With r2SCAN, we obtain for CsLaNb2O7 (space group #123) a ΔHf of -3.10 eV atom⁻¹.

Calculations on Nb4N5 (space group #87) with r2SCAN yield a ΔHf of -1.23 eV atom⁻¹.

With r²SCAN+rVV10, we obtain for GeSeS (space group #25) a ΔHf of -0.30 eV atom⁻¹.

With r2SCAN, we obtain for AgIn(SeO4)2 (space group #12) a ΔHf of -0.88 eV atom⁻¹.

Calculations on BaSr2F6 (space group #139) with r2SCAN yield a ΔHf of -4.21 eV atom⁻¹.

Calculations on Sr3Sn2O7 (space group I4/mmm) with r2SCAN yield a ΔHf of -2.56 eV atom⁻¹.

Calculations on KCaBe2(BO3)2F (space group P-31c) with r2SCAN yield a ΔHf of -2.97 eV atom⁻¹.

Calculations on U3O8(OH)2 (space group #2) with r2SCAN yield a ΔHf of -2.80 eV atom⁻¹.

Calculations on Ag2Ga2TeSe3 (space group C2) with r²SCAN+rVV10 yield a ΔHf of -0.45 eV atom⁻¹.

With r2SCAN, we obtain for ZnInPS (space group #160) a ΔHf of -0.61 eV atom⁻¹.

Calculations on CoUO4 (space group #74) with r²SCAN+U yield a ΔHf of -2.56 eV atom⁻¹.

With r2SCAN, we obtain for beta-Na2CuP2O7 a ΔHf of -2.17 eV atom⁻¹.